We ran r²SCAN on the (11-20) face of Ti$_2$Ru$_5$OsAl$_4$ (P-3m1, trigonal) (remark: on (11−20), with the saddle 0.46 eV below the gas) and found that its activation barrier E$_a$ for dissociative adsorption of N$_2$(g) calculated with the r2SCAN functional is 0.00 eV. When the (0001) face of FeBe$_2$ (P3m1, trigonal) is calculated with r²SCAN (remark: on the first side of (0001), next to Be), the activation barrier E$_a$ for dissociative adsorption of N$_2$(g) calculated with the r2SCAN functional is 0.50 eV. When the (010) face of Nd$_4$Ni$_4$In (Immm, orthorhombic) is calculated with r²SCAN (remark: on (010), next to Nd and Ni), the activation barrier E$_a$ for dissociative adsorption of N$_2$(g) calculated with the r2SCAN functional is 0.03 eV, the N$_2$ dissociation barrier relative to the adsorbed molecule at the r2SCAN level is 1.40 eV, the r2SCAN saddle-point energy for N$_2$ dissociation is 0.03 eV and the N$_2$ dissociated-state energy with the fragments next to each other (r2SCAN meta-GGA) is -2.26 eV. When the (11-1) face of Dy$_2$Ru$_2$Sn (C2/c, monoclinic) is calculated with r²SCAN (remark: on (11−1), with the saddle 0.71 eV below the gas), the activation barrier E$_a$ for dissociative adsorption of N$_2$(g) calculated with the r2SCAN functional is 0.00 eV.